Simulation summary

[PBE+D3(BJ)] In4TeSe2S [P3m1] (remark: doubtful: the gap is so narrow that the bands may be inverted): harmonic mean of the directional hole effective masses = 0.177 m₀
[r2SCAN] tetragonal GaO4Ta [I41/amd] (remark: doubtful): harmonic mean of the directional hole effective masses = 0.956 m₀
[GFN1-xTB (tight binding)] orthorhombic ordered W0.25Mo0.75S2 [Pmm2] (remark: doubtful: it relaxed to a cell whose proportions differ from the given one's by over 8%): harmonic mean of the directional hole effective masses = 0.942 m₀
[r2SCAN] rhombohedral Al2O6TiY [R3]: harmonic mean of the directional hole effective masses = 7.023 m₀, largest on-site spin moment = 0.810 μB
[r2SCAN+D3(BJ)] orthorhombic ordered GaP0.4As0.6 [Imm2]: harmonic mean of the directional hole effective masses = 0.200 m₀
[PBEsol] tetragonal Al2LaLuO6 [I-42m], -1% equibiaxial strain in (001): harmonic mean of the directional hole effective masses = 0.934 m₀, E_strain = 2.457 meV per atom, average in-plane normal stress (+ tensile, − compressive) = -3.615 GPa
[WC] rhombohedral perovskite KNbO3, +1.6% equibiaxial strain in (0001): harmonic mean of the directional hole effective masses = 1.737 m₀
[optB88-vdW] rhombohedral ordered Sc0.5In0.5N [R-3m]: harmonic mean of the directional hole effective masses = 0.430 m₀
[PBEsol] rhombohedral Br3Cl3K2Te [R3m]: harmonic mean of the directional hole effective masses = 1.526 m₀
[r2SCAN] orthorhombic GeO6Si2 [C222] (remark: doubtful): harmonic mean of the directional hole effective masses = 3.073 m₀
[PBE] BaSrZr2O6 [Amm2] (remark: doubtful): harmonic mean of the directional hole effective masses = 1.305 m₀
[LDA] orthorhombic ordered AlP0.25As0.5Sb0.25 [Pmm2], +1% equibiaxial strain in (001): harmonic mean of the directional hole effective masses = 0.367 m₀
[PBEsol] rutile HfO2: harmonic mean of the directional hole effective masses = 2.261 m₀
[PBE+D3(BJ)] monoclinic ordered Ge0.25Si0.75O2 [C2], +2% equibiaxial strain in (001): harmonic mean of the directional hole effective masses = 2.442 m₀
[LDA] tetragonal AgCsI6Pb2 [P4/mmm]: harmonic mean of the directional hole effective masses = 0.760 m₀
[PBE] monoclinic AlAs3Ga2N6 [Cm] (remark: doubtful): harmonic mean of the directional hole effective masses = 1.196 m₀